| compound | space group | theory | N(E) within ~0.4 eV of EF [states/eV per atom] | mixing energy relative to TiNbN2 and TiNbC2 in the P4/mmm structure [meV atom⁻¹] |
|---|---|---|---|---|
| NbTiCN | I-4m2 | LDA | 0.344 | -28.24 |